DFT results

r2SCAN meta-GGA run on La2Mg16Rh in R3m finished: number of 5d electrons per lanthanum atom in filled states = 2.9, La 5d-band center vs. EF (occupied states) = -1.26 eV, number of 4f electrons per lanthanum atom in filled states = 0.1, La 4f-band center vs. EF (occupied states) = -1.00 eV, number of 4d electrons per rhodium atom in filled states = 8.8, Rh 4d-band center vs. EF (occupied states) = -1.79 eV
r2SCAN meta-GGA run on Sc2Cr3Ge4 in P2_1/c, monoclinic finished: number of 3d electrons per scandium atom in filled states = 1.9, Sc 3d-band center vs. EF (occupied states) = -2.26 eV, number of 3d electrons per chromium atom in filled states = 5.1, Cr 3d-band center vs. EF (occupied states) = -2.13 eV, number of 4s electrons per germanium atom in filled states = 1.4, Ge 4s-band center vs. EF (occupied states) = -9.25 eV
r2SCAN meta-GGA run on Pd3Cu2Au4 in C2/m finished: number of 4d electrons per palladium atom in filled states = 9.5, Pd 4d-band center vs. EF (occupied states) = -2.31 eV, number of 3d electrons per copper atom in filled states = 9.8, Cu 3d-band center vs. EF (occupied states) = -2.14 eV, number of 5d electrons per gold atom in filled states = 9.7, Au 5d-band center vs. EF (occupied states) = -4.29 eV
r²SCAN+rVV10 run on WTeSe3Br in P-1, triclinic finished: number of 5d electrons per tungsten atom in filled states = 5.0, number of 5s electrons per tellurium atom in filled states = 1.9, mean energy of the filled tellurium 5s states measured from the valence band edge = -10.70 eV, number of 5p electrons per tellurium atom in filled states = 3.7, mean energy of the filled tellurium 5p states measured from the valence band edge = -2.90 eV, number of 4p electrons per selenium atom in filled states = 4.1
r²SCAN+U run on InCr2VO6 in R3, rhombohedral finished: number of 3d electrons per vanadium atom in filled states = 3.1, mean energy of the filled vanadium 3d states measured from the valence band edge = -2.07 eV, number of 2p electrons per oxygen atom in filled states = 5.0, mean energy of the filled oxygen 2p states measured from the valence band edge = -4.13 eV
r²SCAN+rVV10 run on K4Cu8Te11 in C2/m, monoclinic finished: number of 5p electrons per tellurium atom in filled states = 4.6, Te 5p-band center vs. EF (occupied states) = -3.35 eV
r2SCAN meta-GGA run on LaMgGeF in P4/nmm, tetragonal finished: number of 5d electrons per lanthanum atom in filled states = 1.6, mean energy of the filled lanthanum 5d states measured from the valence band edge = -3.70 eV, number of 4f electrons per lanthanum atom in filled states = 0.2, mean energy of the filled lanthanum 4f states measured from the valence band edge = -2.60 eV, number of 4s electrons per germanium atom in filled states = 1.5, mean energy of the filled germanium 4s states measured from the valence band edge = -8.28 eV
r2SCAN meta-GGA run on double perovskite Sr2LuBiO6 finished: number of 6p electrons per bismuth atom in filled states = 1.1, mean energy of the filled bismuth 6p states measured from the valence band edge = -3.80 eV, number of 2p electrons per oxygen atom in filled states = 5.1, mean energy of the filled oxygen 2p states measured from the valence band edge = -1.59 eV
r2SCAN meta-GGA run on Ca2FeNi3As4 in P-4m2, tetragonal finished: number of 3d electrons per iron atom in filled states = 6.7, Fe 3d-band center vs. EF (occupied states) = -2.99 eV, number of 3d electrons per nickel atom in filled states = 8.9, Ni 3d-band center vs. EF (occupied states) = -2.02 eV, number of 4s electrons per arsenic atom in filled states = 1.7, As 4s-band center vs. EF (occupied states) = -11.70 eV
r2SCAN meta-GGA run on Ba2La3Si3O12F in P63/m finished: number of 3p electrons per silicon atom in filled states = 0.9, mean energy of the filled silicon 3p states measured from the valence band edge = -3.38 eV, number of 2p electrons per oxygen atom in filled states = 5.1, mean energy of the filled oxygen 2p states measured from the valence band edge = -1.83 eV, number of 2p electrons per fluorine atom in filled states = 5.5, mean energy of the filled fluorine 2p states measured from the valence band edge = -3.76 eV
r²SCAN+rVV10 run on NH4HCO2 in Pc, monoclinic finished: number of 2p electrons per nitrogen atom in filled states = 4.3, mean energy of the filled nitrogen 2p states measured from the valence band edge = -6.54 eV
r2SCAN meta-GGA run on Sc2Rh5ZnSi2 in P4/mbm, tetragonal finished: number of 3d electrons per scandium atom in filled states = 1.7, Sc 3d-band center vs. EF (occupied states) = -2.84 eV, number of 4d electrons per rhodium atom in filled states = 8.5, Rh 4d-band center vs. EF (occupied states) = -3.10 eV, number of 3d electrons per zinc atom in filled states = 10, Zn 3d-band center vs. EF (occupied states) = -7.15 eV
r2SCAN meta-GGA run on SrCu2In2 in C2/m, monoclinic finished: number of 3d electrons per copper atom in filled states = 9.8, Cu 3d-band center vs. EF (occupied states) = -3.12 eV, number of 5s electrons per indium atom in filled states = 1.4, In 5s-band center vs. EF (occupied states) = -5.46 eV, number of 5p electrons per indium atom in filled states = 2.6, In 5p-band center vs. EF (occupied states) = -2.43 eV
r²SCAN+U run on Cs2SrPu2O7 in Aem2, orthorhombic finished: number of 5p electrons per cesium atom in filled states = 5.9, mean energy of the filled cesium 5p states measured from the valence band edge = -7.57 eV, number of 6d electrons per plutonium atom in filled states = 1.6, mean energy of the filled plutonium 6d states measured from the valence band edge = -3.20 eV, number of 5f electrons per plutonium atom in filled states = 4.7, mean energy of the filled plutonium 5f states measured from the valence band edge = -1.70 eV
r²SCAN+rVV10 run on Rb2HgI4 in P21/m finished: number of 4p electrons per rubidium atom in filled states = 6.0, mean energy of the filled rubidium 4p states measured from the valence band edge = -10.11 eV, number of 5d electrons per mercury atom in filled states = 10, mean energy of the filled mercury 5d states measured from the valence band edge = -6.11 eV, number of 5p electrons per iodine atom in filled states = 5.6, mean energy of the filled iodine 5p states measured from the valence band edge = -1.22 eV
r2SCAN meta-GGA run on TiCoPt2 in P4/mmm, tetragonal finished: number of 3d electrons per titanium atom in filled states = 2.8, Ti 3d-band center vs. EF (occupied states) = -2.99 eV, number of 3d electrons per cobalt atom in filled states = 7.7, Co 3d-band center vs. EF (occupied states) = -2.33 eV, number of 5d electrons per platinum atom in filled states = 8.9, Pt 5d-band center vs. EF (occupied states) = -4.34 eV
r2SCAN meta-GGA run on Nb6FeIr in Pm-3, cubic finished: number of 4d electrons per niobium atom in filled states = 4.3, Nb 4d-band center vs. EF (occupied states) = -2.18 eV, number of 3d electrons per iron atom in filled states = 6.6, Fe 3d-band center vs. EF (occupied states) = -2.63 eV, number of 5d electrons per iridium atom in filled states = 7.8, Ir 5d-band center vs. EF (occupied states) = -3.53 eV
r2SCAN meta-GGA run on Ca2PtZn in P4/mmm, tetragonal finished: number of 5d electrons per platinum atom in filled states = 9.5, Pt 5d-band center vs. EF (occupied states) = -2.86 eV, number of 3d electrons per zinc atom in filled states = 10, Zn 3d-band center vs. EF (occupied states) = -7.34 eV
r2SCAN meta-GGA run on Pd2NbGa in P4/mmm, tetragonal finished: number of 4d electrons per palladium atom in filled states = 9.2, Pd 4d-band center vs. EF (occupied states) = -3.92 eV, number of 4d electrons per niobium atom in filled states = 4.2, Nb 4d-band center vs. EF (occupied states) = -2.21 eV, number of 4s electrons per gallium atom in filled states = 1.0, Ga 4s-band center vs. EF (occupied states) = -7.71 eV
r²SCAN+rVV10 run on CsBaAsS4 in Pnma, orthorhombic finished: number of 4p electrons per arsenic atom in filled states = 2.8, number of 3p electrons per sulfur atom in filled states = 4.9, mean energy of the filled sulfur 3p states measured from the valence band edge = -1.75 eV
r2SCAN meta-GGA run on Sr3Cu2Au4 in C2/m finished: number of 3d electrons per copper atom in filled states = 9.9, Cu 3d-band center vs. EF (occupied states) = -2.60 eV, number of 5d electrons per gold atom in filled states = 9.8, Au 5d-band center vs. EF (occupied states) = -4.73 eV
r²SCAN+rVV10 run on C6H5N3OS in P2_1, monoclinic finished: number of 2p electrons per carbon atom in filled states = 2.6, mean energy of the filled carbon 2p states measured from the valence band edge = -5.44 eV, number of 1s electrons per hydrogen atom in filled states = 0.7, mean energy of the filled hydrogen 1s states measured from the valence band edge = -5.59 eV, number of 2p electrons per oxygen atom in filled states = 4.6, mean energy of the filled oxygen 2p states measured from the valence band edge = -2.77 eV
r2SCAN meta-GGA run on Ti3Au2Ga3 in Immm, orthorhombic finished: number of 3d electrons per titanium atom in filled states = 2.9, Ti 3d-band center vs. EF (occupied states) = -1.48 eV, number of 5d electrons per gold atom in filled states = 9.6, Au 5d-band center vs. EF (occupied states) = -5.27 eV, number of 4s electrons per gallium atom in filled states = 1.1, Ga 4s-band center vs. EF (occupied states) = -6.81 eV
r2SCAN meta-GGA run on ordered Hf0.5Ti0.5Sb0.5As0.5 in P-6m2, hexagonal finished: number of 5p electrons per antimony atom in filled states = 3.7, Sb 5p-band center vs. EF (occupied states) = -3.17 eV, number of 4s electrons per arsenic atom in filled states = 1.5, As 4s-band center vs. EF (occupied states) = -12.16 eV, number of 4p electrons per arsenic atom in filled states = 3.8, As 4p-band center vs. EF (occupied states) = -4.18 eV